{"formula": "the reaction IrCp(CO)2* → IrCp(CO)* + CO* on Ir(100)", "xc": "optB88-vdW//rev-vdW-DF2", "remark": "the same calculation in rev-vdW-DF2 missed its lab check; it probably has a faster way to split; no saddle, as the path falls straight to the products", "highest energy on the proposed pathway, relative to the vapour-phase reactant [eV]": -4.43}
{"formula": "elementary step RuCl2(CO)3* → RuCl(CO)3* + Cl* on RuAl(100) (Al termination) with CH3CH(CH2)CH3 pre-adsorbed at 1.9 per nm²", "case": "supercell area of 1.07 nm²", "xc": "harmonic transition-state theory on optB88-vdW//rev-vdW-DF2", "remark": "the same calculation in rev-vdW-DF2 missed its lab check on clean surfaces' barriers; no saddle was found on the path; may be too fast, as any rise to the separated fragments isn't counted", "common logarithm of the reaction probability per surface collision from the gas phase at 300 °C, layer blocking not included": 0.0}
{"formula": "gas-phase dissociative ionization e⁻ + VCl3(OSiMe3) → VCl2(OSiMe3)⁺ + Cl + 2 e⁻", "xc": "ωB97M-V//ωB97X-D3(BJ)", "remark": "not checked against measurements", "E_th (thermochemical, 0 K) [eV]": 11.38}
{"formula": "2H-MoTe2 (P63/mmc) substitutionally doped with bromine to 4.1×10²⁰ cm⁻³ (1.56% of the tellurium sites)", "case": "bulk vdW solid, neutral dopant array, undoped-host lattice parameters from r2SCAN+rVV10, site point group 3m, SOC off", "xc": "r2SCAN on r2SCAN+rVV10 geometries", "remark": "the same calculation in HSE06 missed its lab check; another form is close in energy, and other methods may prefer it", "calculated Δ(E_C − E_V) of the pristine host with the same density n of jellium-compensated electrons [eV]": -0.001}
{"formula": "CH3N(CH3)CH2CHCH2 adsorbed on Al/Cu-terminated θ-CuAl2 (101) slab", "xc": "rev-vdW-DF2", "nearest-neighbour C_ads–Al_surf distance [Å]": 2.03, "nearest-neighbour C_ads–Cu_surf distance [Å]": 2.02, "nearest-neighbour N_ads–Al_surf distance [Å]": 2.09, "longest intra-adsorbate C-C bond length [Å]": 1.52, "d_max(C-N) within the adsorbate [Å]": 1.50}
{"formula": "H2O adsorbed on Rh(211) precovered with 1.7 hfac per nm²", "case": "1.78 nm² cell, hfac: hexafluoroacetylacetonate", "xc": "rev-vdW-DF2", "remark": "the layer rearranges into a lower form than its reference; the search may have missed a lower arrangement of the layer", "nearest-neighbour O_ads–Rh_surf distance [Å]": 2.17, "d_max(O-H) within the adsorbate [Å]": 1.00}
{"formula": "reaction SiH2Cl2* → SiH2Cl* + Cl* on Si-terminated PtSi(011) (axes b < a < c) precovered with 3.8 CH2CHCH2 per nm²", "case": "supercell area of 1.58 nm²", "xc": "harmonic transition-state theory on optB88-vdW//rev-vdW-DF2", "remark": "the same calculation in rev-vdW-DF2 missed its lab check on clean surfaces' barriers; the barrier may be too high, as the path starts above the reactants' lowest state; the layer rearranges into a higher form than its reference, and a lower one may exist", "log10 k_fwd (s⁻¹) at 200 °C": 0.3, "log10 k_fwd (s⁻¹) at 300 °C": 2.3, "log10 k_fwd (s⁻¹) at 400 °C": 3.7, "log10 of the backward rate constant in site⁻¹ s⁻¹ at 300 °C and unit coverages": -3.9, "common logarithm of the reaction probability per surface collision from the gas phase at 300 °C, layer blocking not included": -8.8}
{"formula": "gaseous SiH3OO", "case": "name: silylperoxyl radical", "xc": "G0W0@ωB97X-D3(BJ)//ωB97X-D3(BJ)", "remark": "not checked against measurements", "binding energy of occupied level 1 counted down from the HOMO, degenerate levels counted once [eV]": 10.8, "binding energy of occupied level 2 counted down from the HOMO, degenerate levels counted once [eV]": 11.4, "binding energy of occupied level 3 counted down from the HOMO, degenerate levels counted once [eV]": 11.7, "binding energy of occupied level 4 counted down from the HOMO, degenerate levels counted once [eV]": 13.1, "binding energy of occupied level 5 counted down from the HOMO, degenerate levels counted once [eV]": 13.5, "binding energy of occupied level 6 counted down from the HOMO, degenerate levels counted once [eV]": 13.6}
{"formula": "the reactant complex of the gas-phase insertion SiCl(CH3)3 + GeH2 → CH3GeH2SiCl(CH3)CH3", "case": "singlet", "xc": "PW6B95-D3(BJ)//ωB97X-D3(BJ)", "remark": "not checked against measurements", "ΔH(298 K) relative to separated reactants [kJ mol⁻¹]": -45.5}
{"formula": "HfB2", "sg": "P6/mmm", "case": "vacancy-mediated migration of silver, substituting for Hf, as a complex with a vacant Hf site", "xc": "r2SCAN meta-GGA", "remark": "not checked against measurements; activation energies built on it missed their lab check", "migration barrier within the (001) plane [eV]": 5.07, "E_m (3D), upper bound [eV]": 9.02, "energy of the highest solute–vacancy exchange transition state above the lowest-energy solute–vacancy pair [eV]": 0.58}
{"formula": "RuCl2(CO)3* on CsCl-structured RuSi(110), Ru/Si-terminated, precovered with 14.4 Si nm⁻²", "case": "supercell area of 0.97 nm²", "xc": "optB88-vdW//rev-vdW-DF2", "remark": "the same calculation in rev-vdW-DF2 missed its lab check on clean surfaces; the surface itself rearranges", "adsorbate binding energy (negative = attractive) [eV]": -2.57, "shift in adsorption energy vs. the clean surface (positive if weaker) [eV]": 0.52}
{"formula": "clean β-Si3N4(0001) surface", "case": "F atom (in F3Si; bonded to Si; one of 2 alike) of reacted SiF4 (split into F3Si (on N and Si) and F (on Si)), θ = 0.67 nm⁻²", "xc": "PBEsol ΔSCF on r2SCAN+rVV10 geometries", "remark": "its lab check passed, but had no case like this; the surface is metastable, as it has a lower form; other products may be lower", "F 1s binding energy (referenced to the vacuum level of the adsorbate-free surface, calibrated to one measured line) [eV]": 693.11}
{"formula": "gas-phase dissociative electron attachment e⁻ + Se(OiPr)2 → Se(OiPr) + OiPr⁻", "xc": "CCSD(T)//ωB97X-D3(BJ)", "remark": "not checked against measurements", "E_th (thermochemical, 0 K) [eV]": 0.78}
{"formula": "gas-phase protolysis WH(CH3O)Cp2 + CH3OH → W(CH3O)2Cp2 + H2", "xc": "transition-state theory with Eckart tunneling on ωB97M-V//ωB97X-D3(BJ)", "remark": "this method missed its lab check on rates", "log10 k_HPL at 100 °C (k in cm³/molecule/s)": -42.5, "log10 k_HPL at 200 °C (k in cm³/molecule/s)": -36.5, "log10 k_HPL at 300 °C (k in cm³/molecule/s)": -32.6, "log10 k_HPL at 400 °C (k in cm³/molecule/s)": -29.7}
{"formula": "dissociation of adsorbed SiHCl3 into SiCl3* and H* on Si-terminated CoSi2(111) bearing 3.4 acetylacetonate per nm²", "case": "1.49 nm² cell, acac: acetylacetonate", "xc": "rev-vdW-DF2", "remark": "this method missed its lab check on clean surfaces' barriers; the layer has a lower arrangement that the search missed; counts from the reactant's rearranged layer; the barrier may be too low, as DFT didn't follow the whole path; a lower path may have been missed", "apparent activation barrier, referenced to the gas-phase reactant [eV]": 1.82}
{"formula": "zinc-blende GaP", "sg": "F-43m", "case": "tin at the phosphorus position (Sn_P), total spin moment of 2 μB in the +1 charge state and 1 μB in the 0 charge state", "xc": "HISS", "remark": "the spin is unsure; from an extrapolated curve; such barriers missed their lab check, and real ones can be far lower", "classical electron-capture energy barrier from the crossing of the configuration-coordinate curves, initial charge +1 [eV]": 2.31, "classical hole trapping barrier from configuration-coordinate potential energy curves, defect charge 0 before capture [eV]": 0.01}
{"formula": "free-standing ZrO2 slab (parent phase: polar orthorhombic Pca21, orientation: (001), cation layers: 3)", "case": "polar direction c, 27 Å² surface cell with 1 H⁺ attached to the negative face and 1 OH⁻ to the positive face", "xc": "PBEsol on r2SCAN+rVV10 geometries", "remark": "not checked against measurements; the bare film is only metastable", "H2O uptake energy of the bare film, normalised to the number of charge pairs placed on its faces (negative if favourable) [eV]": -3.106}
{"formula": "wurtzite ZnO with 25% Mn on the cation sublattice", "case": "zero pressure, one Zn36Mn12O48 SQS", "xc": "HSE06 hybrid DFT", "remark": "not checked against measurements; an electronic state is unsure", "cell parameter a [Å]": 3.287, "c lattice parameter [Å]": 5.262}
{"formula": "rhombohedral Sb2Te3", "sg": "R-3m", "case": "interstitial O, with the pure elements as reservoirs", "xc": "HSE06 hybrid DFT", "remark": "an unsure finite-size correction; a lower state may be missing; not checked against measurements", "defect formation energy of the -2 charge state for E_F at the valence band edge [eV]": -0.27}
{"formula": "non-polar Pbcn phase of Hf0.5Zr0.5O2 with 6.25% of the cations replaced by Sr and 12.5% by Ta", "case": "zero pressure, one Hf13Zr13Ta4Sr2O64 SQS", "xc": "r2SCAN+rVV10", "cell volume normalised by the number of cation sites [Å³]": 36.37}
{"formula": "TiB2", "sg": "P6/mmm", "case": "Ta on Ti's site, rich limits set by the pure elements or spontaneous vacancies, ignoring other compounds", "xc": "optB86b-vdW on r2SCAN geometries", "remark": "not checked against measurements; may not be converged with the cell's size", "solution energy of Ta under Ti-rich conditions, relative to bulk Ta [eV]": 0.81, "solution energy of Ta under B-rich conditions, relative to bulk Ta [eV]": -2.48}
{"formula": "gaseous SiF(NHMe)", "case": "name: fluoro(methylamido)silicon", "xc": "binary-encounter-Bethe (BEB) theory on G0W0 levels//ωB97X-D3(BJ)", "remark": "not checked against measurements", "Maxwellian-averaged ionization rate coefficient at an electron temperature of 2 eV [m³/s]": 2.7e-16, "Maxwellian-averaged ionization rate coefficient at an electron temperature of 3 eV [m³/s]": 2.1e-15, "Maxwellian-averaged ionization rate coefficient at an electron temperature of 5 eV [m³/s]": 1.3e-14, "Maxwellian-averaged ionization rate coefficient at an electron temperature of 10 eV [m³/s]": 6.5e-14}
{"formula": "aqueous acid attack by H3O⁺ on cluster-modeled TiO2 (TiF3-OTi(OH)3) with hydrolytic Ti-O bond rupture", "case": "hydrolysis reaction, 3 additional explicit waters, etchant concentration 1 mol/L", "xc": "ωB97M-V/C-PCM//B3LYP-D4", "remark": "this method missed its lab check; includes the metal's uptake of water; the metal may hold too few waters; forms with a further bridge, which can be much lower, were left out", "complexation free energy at 25 °C (reactant complex minus separated reactants) [kJ mol⁻¹]": -65.1, "free energy barrier to Ti–O bond breaking measured from the isolated reactants at 25 °C [kJ mol⁻¹]": 7.0, "relative Gibbs energy of the post-reaction complex (25 °C, separated reactants as zero) [kJ mol⁻¹]": -11.1}
{"formula": "amorphous indium-zinc oxide (5:1 In:Zn)", "case": "Zn atom (bonded to 5 O; 3.65 Å from the defect) at interstitial H (charge -1; as H on metal; nearest metals In at 1.9 Å, In at 2.0 Å, Zn at 2.7 Å, In at 2.9 Å and In at 3.5 Å)", "xc": "HSE06 on r2SCAN geometries", "remark": "such values missed their lab check; a learned potential made the glass; usually not the lowest form at this charge; includes a lasting rearrangement of the glass; the sign means little, as η is near 1", "⁶⁷Zn NQCC (C_Q) [MHz]": 23.7}
{"formula": "F-containing As vacancy near the interface of Al2O3 on an Ga-terminated GaAs(001) surface", "case": "1.7 Å beneath interface 1 in GaAs, upper cation-terminated (001) GaAs–Al2O3 interface", "xc": "HSE06 hybrid DFT", "remark": "one site in one model; the defect moves or rebonds away from this site; includes a wider rearrangement of the stack; a lower state of another sort isn't counted; its depth differs with its charge; not checked against measurements", "binding energy (positive if bound) relative to interstitial F 8.4 Å into the GaAs, Fermi level at mid-gap of GaAs [eV]": 2.24}
{"formula": "pristine Mo(110)", "case": "surface Mo atom (bonded to 10 Mo, and to O of the adsorbate; 0.1 Å above the adsorbate-free surface's top heavy atom; one of 3 alike) beside intact adsorbed Si(nPr)(OMe)3, θ = 0.65 nm⁻²", "xc": "PBEsol ΔSCF on r2SCAN+rVV10 geometries", "remark": "its lab check passed, but had no case like this; at best metastable, as a reacted form is lower", "BE(Mo 3d5/2) relative to the Fermi edge with single-line experimental calibration [eV]": 227.80, "XPS chemical shift of Mo 3d5/2 from the substrate component [eV]": -0.10}
{"formula": "amorphous-phase Ga2O3", "case": "O atom (bonded to 3 Ga; 2.09 Å from the defect) at an O vacancy holding one H (charge -1; as H on metal; the missing O was bonded to 3 Ga; nearest metals Ga at 1.4 Å, Ga at 1.7 Å, Ga at 2.1 Å, Ga at 3.1 Å and Ga at 3.5 Å)", "xc": "HSE06 on r2SCAN geometries", "remark": "such values missed their lab check; a learned potential made the glass; metals trap two of the electrons", "NQCC C_Q for ¹⁷O [MHz]": 4.76}
{"formula": "diamond-cubic Ge", "case": "sulfur–bismuth defect pair (S_Ge–Bi_Ge), at the measured lattice, charge 0, spin 1/2, about Cs symmetry, nucleus: Ge with 3 Ge at 2.43 to 2.45 Å and 1 Bi at 2.72 Å, 6.18 Å from the atom with the most spin", "xc": "r2SCAN on HSE06 geometries", "remark": "this charge is never the stable one; sensitive to the k-mesh; rough, as it's sensitive to the k-mesh; the isotropic part lacks core polarization", "a_iso(⁷³Ge) [MHz]": -28.4, "⁷³Ge axial hyperfine parameter b (defined by A∥ = a + 2b) [MHz]": -0.97}
{"formula": "aqueous cleavage of the Si-C bond of SiF3-CH2SiH3 (a cluster model of SiC or SiCO) by OH⁻ with N(CH3)4⁺", "case": "3 additional explicit water molecules, 1 M preassociated etchant, associative pathway", "xc": "ωB97M-V/SMD//B3LYP-D4", "remark": "this method missed its lab check; no saddle was found, so a constrained structure stands in for it", "free energy of TS1 (Si–O formation with H transfer) relative to the isolated reactants at 25 °C [kJ mol⁻¹]": 31.8}
{"formula": "RhSi", "sg": "Pnma", "case": "Sn migration by the vacancy mechanism, on Si's site, paired with a vacancy of Si, axes b < a < c", "xc": "PBEsol on r2SCAN geometries", "remark": "not checked against measurements", "solute–vacancy binding energy (positive = attractive) [eV]": 0.32}
{"formula": "amorphous InGaZnO4 generated with a cooling rate of 3 K/ps", "case": "O atom (bonded to 1 In and 3 Zn; 2.57 Å from the defect) at an O vacancy (charge +2; the missing O was bonded to 2 In, 1 Ga and 1 Zn; nearest metals Zn at 2.3 Å, Ga at 2.3 Å, In at 2.4 Å, In at 2.4 Å and Zn at 3.7 Å)", "xc": "LAK on r2SCAN geometries", "remark": "such values missed their lab check; a learned potential made the glass", "NQCC C_Q for ¹⁷O [MHz]": 3.31}
{"formula": "Al3Ru2", "sg": "I4/mmm", "case": "interstitial argon atom (Ar_i), Ar partial pressure 1 bar, compound phases not considered", "xc": "PBEsol on rescaled r2SCAN geometries", "remark": "not checked against measurements; the small cell strains the interstitial, raising its energy", "common logarithm of the equilibrium Ar-to-host atom ratio in solid solution at 100 °C": -149.3, "common logarithm of the equilibrium Ar-to-host atom ratio in solid solution at 400 °C": -86.0, "common logarithm of the equilibrium Ar-to-host atom ratio in solid solution at 800 °C": -56.7}